Q: What does HSE06 hybrid DFT give for a silicon–titanium defect pair (Si_Hf–Ti_Hf) in zircon-type HfSiO4 (remark: Si_Hf–Ti_Hf(-4) may not be converged)?
A: The (−3/−4) charge transition level above the VBM is 6.61 eV and the (−3/−4) charge transition level below the CBM is 0.63 eV.

Task: estimate the r2SCAN with HSE06 band edges result for a missing nickel atom in BaNiO2 in Cmcm (remark: further charges may be stable).
Answer: (−1/−2) charge transition level above the VBM 0.47 eV and (−1/−2) charge transition level below the CBM 2.21 eV

Q: What does HSE06 hybrid DFT give for a sulfur antisite on the tin site in olivine-type Mg2SnS4?
A: The (+2/0) charge transition level above the VBM is 1.52 eV, the (+2/0) charge transition level below the CBM is 1.72 eV, the (0/−1) charge transition level above the VBM is 2.03 eV, the (0/−1) charge transition level below the CBM is 1.22 eV, the (−1/−2) charge transition level above the VBM is 2.30 eV and the (−1/−2) charge transition level below the CBM is 0.95 eV.

Task: estimate the DD-RSH-CAM result for substitutional aluminum on the germanium site in beta-GeSe2 in P21/c (Wyck. 4e, frac. coords [0.33, 0.69, 0.23]).
Answer: (+1/−1) charge transition level above the VBM 0.84 eV and (+1/−1) charge transition level below the CBM 2.41 eV

Q: What does r2SCAN with HSE06 band edges give for the hydrogen interstitial in BaNb2O4 in Pbcm?
A: The (0/−1) charge transition level above the VBM is 0.04 eV and the (0/−1) charge transition level below the CBM is 1.42 eV.

Task: estimate the HSE06 hybrid DFT result for P on C's site in Ho2Si4CN6 in P21/c (remark: further charges may be stable; 4f levels left out).
Answer: (+1/0) charge transition level above the VBM 3.93 eV, (+1/0) charge transition level below the CBM 0.49 eV, (0/−1) charge transition level above the VBM 4.02 eV and (0/−1) charge transition level below the CBM 0.40 eV

Q: What does HSE06 hybrid DFT give for substitutional cadmium on the silver site in SrAgAsO4 in Cmcm?
A: The (+1/0) charge transition level above the VBM is 3.07 eV and the (+1/0) charge transition level below the CBM is 0.06 eV.

Task: estimate the r2SCAN+rVV10 with HSE06 band edges result for substitutional strontium on the silver site in KAgHfTe2Se in P21/m.
Answer: (+1/0) charge transition level above the VBM 0.59 eV and (+1/0) charge transition level below the CBM 0.03 eV